DFT results

At the DFT-r2SCAN level, Mo at the coincidence interface of Rh(111) with Si-terminated 3C-SiC(111) (most stable site, one solute atom per 0.75 nm², matched at 4:3 surface cells, rotated by 30°, SiC strained by 0.7% and 0.7%) (remark: an idealized interface, with no sites tried inside the SiC) shows a shortest Mo-Rh distance from the solute of 2.63 Å, a Bader charge of the Mo solute of 1.08 e, a Hirshfeld magnetic moment of the Mo solute of 0.00 μB and a Voronoi volume of the Mo solute of 13.5 Å³.